DFT results

Ru4H3BC12O12 [Cm] by r²SCAN+rVV10 shifted to the HSE06 gap → index of refraction for b-polarized light (589 nm) 2.07, refractive index for 589 nm light polarised parallel to the c-axis 2.08, index of refraction for 589 nm light polarized perpendicular to the bc-plane 2.30